DFT results

compound & case & method & energy release (−ΔE) on reactive uptake of H2 [eV per molecule] & H2 uptake by weight in the first reaction step [%] \\
\hline
tetragonal LaVO4 & species: H2 & r2SCAN meta-GGA & 0.00 & 0.00 \\